DFT results

ωB97M-V/SMD//B3LYP-D4 run on second intermediate minimum on the reaction path for Si–N bond rupture by H2O with H2SO4 assistance in the water-solvated SiN_x model cluster Si(NH2)3-NH2, 3 further explicit waters, etchant at 1 mol/L, its parts already together, associative path; at this point: adduct finished: Wiberg index of the scissile Si–N bond to the leaving group = 0.45, intrinsic atomic orbital partial charge on the central silicon atom = 1.74 e, IAO charge on the leaving N = -0.77 e, Wiberg index of the Si–O bond just formed = 0.74